Computed values

1. ordered Sc₀.₄In₀.₂Al₀.₄N [C2/m, No. 12]: GGA-PBEsol volume per atom 10.3 Å³/atom